DFT results

compound & space group & system & functional & result \\
\hline
AuIn2Sn2Sb & #10 & 1:1 superlattice & r2SCAN & formation enthalpy 0.0 eV atom⁻¹ \\
MnFeNi4GaSi & P4/mmm & 1 + 1 superlattice & PBEsol & D(E) averaged from about 0.4 eV below to about 0.4 eV above EF 0.762 states/eV per atom; electron spin polarization in an energy window around EF -38.12 %; maximum local spin moment 3.209 μB \\